## amorphous InGaZnO4 generated with a cooling rate of 270 K/ps, O atom (bonded to 4 Zn; 3.16 Å from the defect) at interstitial H (charge -1; as a hydroxyl; nearest metals Zn at 2.5 Å, Ga at 2.6 Å, Zn at 2.6 Å, Ga at 2.8 Å and In at 2.8 Å)
DFT (r2SCAN) results
remark: such values missed their lab check; a learned potential made the glass; it may ionize in a larger cell; metals trap two of the electrons, and in HSE06 such forms are almost never as stable as charge +1
¹⁷O quadrupolar coupling constant C_Q: -2.58 MHz
quadrupole asymmetry parameter η: 0.70

## a-InGaZnO (In:Ga:Zn = 1:1:2), O atom (bonded to 1 In and 3 Zn at 1.97 to 2.11 Å), pristine structure from quench run 3
LAK on r2SCAN geometries results
remark: such values missed their lab check; a learned potential made the glass
¹⁷O quadrupolar coupling constant C_Q: 2.98 MHz